| Formula | System | Theory | Remark | Segregation energy from a substitutional site in bulk Ir (negative if bound) (most stable site) [eV] |
|---|---|---|---|---|
| Ru at the Σ5 (001) twist grain boundary in fcc Ir | one solute atom per 0.74 nm² | PBEsol | the same calculation in r2SCAN missed its lab check | -0.04 |